## amorphous Ga2O3 (a-Ga2O3), O atom (neighbours Ga at 1.82 Å (which has 4 O), Ga at 1.90 Å (5 O), Ga at 1.97 Å (5 O)), non-defective cell, melt-quench realization 3, spectrum broadened by 1 eV, photon energies calibrated using the experimental ZnO peak
r²SCAN with a full core hole results
remark: not checked against measurements; a learned potential made the glass
absolute height of the 1st of 3 peaks in the oxygen K-edge absorption spectrum: 1.05 Mb
maximum cross-section σ_max of O K-edge absorption peak 2 of 3: 0.90 Mb
O K-edge XANES peak cross-section (peak 3 of 3): 0.82 Mb

## (111) γ-surface point halfway along 1/6[11-2] in a random fcc Cu0.917Ni0.083 alloy, unsegregated
RPBE on r²SCAN geometries results
remark: not checked against measurements
γ_GSF: 167 mJ/m²

## isolated neutral N–W atom pair, lowest-lying state found, measured from the free-atom dissociation limit
scalar-relativistic Hartree-Fock results
remark: not checked against measurements; lacks spin-orbit coupling, which matters here
interaction energy at a separation of 0.8 Å: 138.4 eV
interaction energy at a separation of 0.9 Å: 78.44 eV
interaction energy at a separation of 1 Å: 44.21 eV
interaction energy at a separation of 1.1 Å: 24.33 eV
interaction energy at a separation of 1.2 Å: 12.62 eV
interaction energy at a separation of 1.3 Å: 5.747 eV

## F on O's site in amorphous In-Ga-Zn oxide (In:Ga:Zn = 3:1:2), at an O site originally bonded to Ga at 1.88 Å, Zn at 2.01 Å, In at 2.10 Å, In at 2.16 Å, Fermi level at the conduction band minimum, against ½F2 and ½O2
DFT (r2SCAN) results
remark: a learned potential made the glass; not checked against measurements; one site in one model; may include the glass's own relaxation
formation energy in charge state +1: -1.06 eV

## diamond cubic Si (Fd-3m), Se on Si's site, net spin 1 μB at charge +1 and 0 μB at charge 0
DFT (r2SCAN) results
remark: such values missed their lab check
PL FWHM (0 K, electron capture, initial charge +1): 0.06 eV
PL band width W(0 K) for hole capture by the 0 state: 0.06 eV

## Si(nPr)Cl3 adsorbed on hydroxylated monoclinic ZrO2(-111), with 4.5 bridging OH per nm², coverage 0.75 per nm², reacted: split into SiC3H7Cl2 (on O and Zr) and Cl (on Zr), 1 Si-Cl bond opened
HSE06-D3//r²SCAN+rVV10 results
remark: not checked against measurements; other products may be lower
reaction energy for chemisorption from the gas, with reaction at the surface (negative = exothermic): -2.87 eV

## hexagonal BaAg5 (P6/mmm)
DFT-PBEsol results
remark: not checked against measurements
square of the intraband plasma energy along the a axis: 13.4 eV²
squared Drude plasma frequency (ħω_p)² along c: 44.8 eV²

## O in place of one Si atom in the top plane of the Si-terminated MnP-type RhSi(011) surface, off-site relaxation of O, indices for a cell with b < a < c
r²SCAN+rVV10 on rescaled rev-vdW-DF2 geometries results
remark: the same calculation in rev-vdW-DF2 missed its lab check on pure metals
O-for-Si substitutional energy with μ(O) = E(H2O, gas) − E(H2, gas) and μ(Si) = E(solid Si) per atom: 2.33 eV
segregation energy ΔE_seg referenced to a like site 4.2 Å beneath the surface (negative values favour this site): -1.62 eV

## NiAs-type IrSn
r²SCAN + Boltzmann transport with electron-phonon scattering results
remark: this method missed its lab check on Hall coefficients for a constant mean free path
ordinary Hall effect (OHE) coefficient in a weak a-axis magnetic field at 295 K (negative for electrons): 0.188 ×10⁻¹⁰ m³/C
ordinary Hall resistivity per unit field ρ_H/B at 295 K for weak B along c (negative for electron-like conduction): -0.443 ×10⁻¹⁰ m³/C
low-field ordinary Hall constant at 295 K, averaged over field directions (positive if hole-like): -0.022 ×10⁻¹⁰ m³/C

## orthorhombic LaZn4 (Cmcm), r²SCAN geometry, c < a < b setting
LAK results
ρλ along the a axis at constant λ: 19.4 ×10⁻¹⁶ Ω m²
ρ₀λ product along b (constant mean free path approximation): 19.1 ×10⁻¹⁶ Ω m²
(ρ₀λ)_c, constant mean free path: 14.6 ×10⁻¹⁶ Ω m²
resistivity × mean free path (constant MFP, based on direction-averaged conductivity): 17.4 ×10⁻¹⁶ Ω m²

## bare molybdenum(110), reaction MoCl5 → MoCl5* (between the inhibitors) at a full inhibitor layer of butanal (bound by butanal → C4H7O* + ½ H2; 5.9 per nm²), less one molecule per cell,, 1.54 nm² surface unit cell
optB88-vdW//r²SCAN+rVV10 results
remark: not checked against measurements; the inhibitors move aside, over an unknown barrier; the top may be a constrained point on the way into the layer
transition-state energy referenced to the reactants at infinite separation: -1.36 eV

## third intermediate in the aqueous cleavage of the Si-O bond of SiF3-OAs(OH)2 (a cluster model of arsenic-doped oxide) by acid hydrolysis with H3O⁺, 3 further explicit waters, etchant at 1 mol/L, associative path; at this point: adduct
B3LYP-D4/C-PCM results
Si–O_LG distance (LG: leaving group): 1.818 Å

## gas-phase dipolar dissociation e⁻ + GaH3(OH2) → GaH3⁻ + H2O⁺ + e⁻
r²SCAN-D4//ωB97X-D3(BJ) results
remark: not checked against measurements
minimum energy thermochemically required for the reaction at 0 K: 12.42 eV

## C at the (10-11)[1-210] symmetric tilt grain boundary in hcp Ru, interstitial, 7.6 solute atoms per nm²
r²SCAN + Landauer transport results
remark: this method missed its lab check on pure metals' clean boundaries; the solute changed the boundary's structure; may not be converged
Δγ_GB (specific resistance change from the clean GB): 0.388 fΩ m²
area-specific resistance: 0.672 fΩ m²
mean probability of electron backscattering at the interface: 52.2 %
ballistic Landauer conductance per unit area: 0.7761 ×10¹⁵ S/m²

## bromine-doped 2H-MoSe2 (P63/mmc) at a doping level of 5.0×10²⁰ atoms/cm³ (1.56% Se-site substitution), layered bulk, periodic dopants (q = 0), undoped r2SCAN+rVV10 cell, w/o SOC
r²SCAN on r²SCAN+rVV10 geometries results
remark: not checked against measurements; the sampled k-points may miss some valleys
Fermi level referenced to the CBM in the charged, jellium-compensated undoped cell with as many conduction electrons: 0.110 eV

## a 4-atom Ta cluster on a free monolayer of MoS2, with one top S in 16 missing, lowest form found, unreacted with the surface
r²SCAN+rVV10 results
remark: this method missed its lab check; each separated part has a vacancy of its own; rests on an intact structure that is metastable against reacting with the surface; the flat form isn't level
cluster binding energy per atom vs. separated adatoms on the surface (positive = bound): -0.30 eV
energy cost of splitting off one atom as an isolated adatom: 0.23 eV
energy required to break up into separate 2- and 2-atom clusters on the surface: 0.83 eV